Simulation summary

adsorbed CH$_3$O on the Co/Si-terminated (100) surface of CoSi, 1.17 nm² surface supercell by r2SCAN+rVV10//rev-vdW-DF2 (remark: not checked against measurements; the surface itself rearranges; at best metastable in rev-vdW-DF2; the energy of spin polarization is rev-vdW-DF2's; may be far too high, as forms that rebuild the surface were set aside; the slab's lower magnetic state isn't used) => average formation energy per adsorbate at a coverage of 12.8 nm⁻², relative to gas-phase CH$_4$, H$_2$O and H$_2$ 1.41 eV
a-In–Ga–Zn–O with cation ratio In:Ga:Zn = 2:1:1, Ga atom (bonded to 4 O; 2.57 Å from the defect) at an O vacancy (charge +2; the missing O was bonded to 1 In and 2 Ga; nearest metals In at 2.1 Å, Ga at 2.6 Å, Ga at 2.7 Å, Zn at 3.2 Å and In at 3.3 Å) by r2SCAN (remark: such values missed their lab check; a learned potential made the glass; the sign means little, as η is near 1) => ⁷¹Ga C_Q 18.1 MHz, EFG asymmetry parameter η 0.91
Ir on W's site in amorphous Ni55W45, mean over sites by RPBE on r2SCAN geometries (remark: the same calculation in r2SCAN missed its lab check; a learned potential made the glass; only 1 site gave a value; sites were chosen for an easy hop of the host's atom) => relative activation energy for vacancy hopping vs W (barrier difference less binding) -0.30 eV
the reaction SiCl2N(CH3)2* → N(CH3)2* + SiCl2* on Ni/Si-terminated NiSi(111) by RPBE//rev-vdW-DF2 (remark: not checked against measurements) => energy of reaction with all species adsorbed separately -0.22 eV
amorphous In-Zn-O with In:Zn = 2:1, O vacancy holding two H (charge +1; as two H on metals; the missing O was bonded to 2 In and 2 Zn; nearest metals Zn at 2.1 Å, In at 2.3 Å, In at 2.5 Å, In at 3.0 Å and Zn at 3.3 Å) by HSE06 on r2SCAN geometries (remark: not checked against measurements; a learned potential made the glass; the structure isn't a minimum in HSE06; this form is never the stable one in HSE06) => standard deviation of the full EPR spectrum due to In, Ga and H hyperfine splittings 37.5 mT, residual In, Ga and H hyperfine-induced ESR width without the dominant nucleus (SD of the full spectrum about its centre) 28.6 mT, participation ratio P of the spin distribution (~170-atom cell, whole cell = 1) 0.122
model of the native oxide film on cobalt, wurtzite CoO(0001) with bridging OH at a surface density of 5.7 nm⁻², reaction [C4H9S]* + Hf(NMe2)4 → NMe2* + [C4H9S]Hf(NMe2)3 (Hf(NMe2)4 = tetrakis(dimethylamido)hafnium) at a full inhibitor layer of butanethiol (bound by BuSH + OH* → C4H9S* + H2O; 5.7 per nm²), less one molecule per cell,, A = 1.40 nm², P = 10 Pa by transition-state theory on r2SCAN+rVV10 (remark: not checked against measurements; from a constrained structure, not a true saddle; the final products' energy is unknown; with estimated vibrations) => log10(net TOF / s⁻¹) at 150 °C, without competing reactions -54.9, log10(net TOF / s⁻¹) at 250 °C, without competing reactions -45.5, log10(net TOF / s⁻¹) at 350 °C, without competing reactions -39.0
IrF_ads on iridium (211) by rev-vdW-DF2 => adsorbate net charge from Bader charge analysis -0.16 e, adsorption-induced work function change at a coverage of one adsorbate per 1.09 nm² 0.36 eV, highest harmonic vibrational frequency of the adsorbate 599 cm^-1
Cl + Zn system (two neutral atoms in free space), positive sign corresponds to δ+ on Zn, lowest electronic state obtained by scalar-relativistic r2SCAN => dipole moment at R = 0.2 Å 0.43 D, dipole moment at R = 0.25 Å 0.39 D, dipole moment at R = 0.3 Å -4.78 D, dipole moment at R = 0.35 Å -4.91 D, dipole moment at R = 0.4 Å -2.21 D, dipole moment at R = 0.45 Å -3.58 D
zinc-blende AlAs, Na$_\text{Al}$ by r2SCAN with HSE06 band edges (remark: a further charge may be stable) => highest thermodynamically stable charge state 1 e, lowest stable charge state q -2 e
(OH + H)/Ge(100)-(2×1) (one pair per dimer, all OH on one side of the row), adsorbed product of the step O-H* + Hf(NEtMe)4 → O-Hf(NEtMe)3* + HNEtMe, 0.78 nm⁻² coverage by r2SCAN on r2SCAN+rVV10 geometries (remark: the product may have lower forms) => ΔE$_{vac}$ relative to the adsorbate-free surface -0.44 eV
Ge-doped Σ5 (210)[001] symmetric tilt grain boundary of bcc Mo, solute at the most compressed Mo site of the GB, 1 atom per 0.89 nm² by r2SCAN (remark: this method missed its lab check) => dopant or impurity segregation energy, bulk Mo substitutional site as zero (negative if trapped) -0.48 eV
4H-type CdHfO$_3$, fully relaxed by r2SCAN+rVV10 (remark: not checked against measurements; the 4H hexagonal cell's phonons weren't tested) => total energy with respect to the perovskite phase 427.3 meV per formula unit
clean Ru(0001), reaction HfCl4 → HfCl3* + Cl* at a full inhibitor layer of acetic acid (bound by AcOH → C2H3O2* + ½ H2; 7.6 per nm²), A = 1.57 nm², P = 10 Pa by transition-state theory on optB88-vdW//r2SCAN+rVV10 (remark: not checked against measurements; the inhibitors move aside, over an unknown barrier; with estimated vibrations) => log10 of the surface reaction rate constant relative to the adsorbed state, k in s⁻¹, T = 250 °C -6.5
bixbyite Y$_2$O$_3$, V$_\text{O}$-F$_\text{O}$ associate, q = +1 by r2SCAN => Bader charge of one Y atom 3.8 Å from the defect center (lower value of the 2 types at that distance) 2.09 e, Bader charge of one Y atom 3.8 Å from the defect center (higher value of the 2 types at that distance) 2.20 e, O Bader charge (mean of 2 atoms, 4.2 Å from defect centre) -1.48 e, O Bader charge (mean of 2 atoms, 4.3 Å from defect centre) -1.48 e, Bader charge on a single O atom at 5.1 Å from the defect centre -1.46 e, Bader charge on a single O atom at 5.9 Å from the defect centre -1.46 e
Zr$_5$Sn$_3$ in P6$_3$/mcm, r2SCAN-relaxed structure by r2SCAN with spin–orbit coupling => a-axis ρ₀λ figure of merit in the constant-mean-free-path approximation 37.1 ×10⁻¹⁶ Ω m², ρ₀λ product along c (constant mean free path approximation) 20.5 ×10⁻¹⁶ Ω m², product of bulk resistivity and electron mean free path ρ$_{0λ}$ (constant λ, conductivity averaged over directions) 29.2 ×10⁻¹⁶ Ω m²
otherwise clean Si(001)-(2×1) with one subsurface Ge atom directly below the reaction site, reaction PH2* → PH* + H* (decomposition of an adsorbed fragment; the group's H moves to a surface Si atom that is two bonds from its site, and its P atom bonds to a surface Si atom that is bonded to its site) at the two atoms of one dimer (Si-PH2 and Si-H), surface cell area 2.36 nm² by transition-state theory on RPBE//r2SCAN+rVV10 (remark: r2SCAN+rVV10 missed its lab check on barriers; a bare dimer is flat rather than buckled in some state) => log10[k(400 °C)/s⁻¹] 5.9, log10[k(600 °C)/s⁻¹] 7.4, log10[k(800 °C)/s⁻¹] 8.4, log10[k(1000 °C)/s⁻¹] 9.1
unsupported (011) nanosheet comprising 5 cationic layers of orthorhombic Pca21-HfO$_2$, polar along c, both faces bare by r2SCAN+rVV10 (remark: not checked against measurements; includes the effect of the field from its faces' net charge) => surface excess energy per unit area relative to the parent crystal, averaged over both sides 2.145 J/m², total energy relative to the bulk m-phase (P21/c) 1039.5 meV per cation
beta-Si$_3$N$_4$, P$_\text{Si}$-O$_\text{N}$ associate, charge -1, spin 1/2, on the N site with 3 Si at a mean 1.73 Å, about C1 symmetry, nucleus: N with 2 Si at 1.64 to 1.65 Å, 2.45 Å from the atom with the most spin by r2SCAN on HSE06 geometries (remark: this charge is never the stable one) => ¹⁴N nuclear quadrupole coupling constant -1.32 MHz, spin density integrated over the atom's Voronoi cell 0.105 electrons
zinc-blende InP, In$_\text{i}$, charge +2, spin 1/2, about Td symmetry, nucleus: In with 4 P at 2.54 to 2.64 Å, 5.26 Å from the atom with the most spin, mean of 4 alike by DD-PBE0 on HSE06 geometries (remark: the isotropic part lacks core polarization) => ¹¹⁵In isotropic hyperfine constant 364 MHz, anisotropic ¹¹⁵In hyperfine interaction constant b (A∥ = a + 2b) 27.2 MHz
RhAl in Pm-3m, Co on Al's site by RPBE => local magnetic moment of the Co defect atom, positive when parallel to the cell's total moment 1.85 μ_B
hydroxylated (0001) surface of α-Al$_2$O$_3$ with a bridging OH density of 15.3 nm⁻², C atom (bonded to 3 H and C; one of 3 alike) of intact adsorbed InEt3, 0.73 nm⁻² coverage by r2SCAN ΔSCF on r2SCAN+rVV10 geometries (remark: not checked against measurements) => core-level C 1s binding-energy shift (relative to C bonded to 3 H and C in gaseous InEt3) -1.35 eV, initial-state part of the C 1s shift (relative to C bonded to 3 H and C in gaseous InEt3) -0.50 eV, final-state (screening) part of the C 1s shift (relative to C bonded to 3 H and C in gaseous InEt3) -0.85 eV
ordered Hf$_{0.5}$Zr$_{0.5}$O$_2$ in P2$_1$, H$_\text{O}$, ordered alloy, substitution at a 2a site surrounded by 2 zirconium, 1 hafnium and 1 oxygen atoms, on average 2.21 Å away by r2SCAN with HSE06 band edges (remark: the carriers may be the host's own; a charge may not be stable; this method missed its lab check on levels) => no-phonon line energy for hole trapping by the defect in charge state 0 4.83 eV, relaxation energy for hole capture in charge state 0 0.94 eV, average phonon energy ⟨ħω⟩ for hole trapping at a defect of charge 0 66 meV, lower bound on the Huang–Rhys factor S for hole capture in charge state 0 14.1, classical barrier for nonradiative hole capture in charge state 0 4.06 eV, luminescence band width at 300 K for capture of a hole by the defect with charge 0 0.63 eV
2H-MoS2 in P63/mmc, P on S's site, with the pure elements as reservoirs by HSE06 (remark: not checked against measurements) => ΔH$_f$ (E$_F$ = E$_{VBM}$ + E$_g$/2) 1.14 eV, lowest-formation-energy charge state at midgap -1 e, E$_f$(q = 0, E$_F$ = E$_{VBM}$) 1.73 eV, E$_f$(q = -1, E$_F$ = E$_{VBM}$) 1.86 eV
InGaZnO4 in P2/m, interstitial F, with its cations ordered, net spin 2 μB at charge +1 and 1 μB at charge 0, in a metastable form at charge 0 by HISS (remark: the same atoms are lower as another defect; such values missed their lab check) => vertical luminescence energy for conduction-band electron capture, initial defect charge +1 1.63 eV, vertical photoionisation energy for hole release from charge state +1 2.42 eV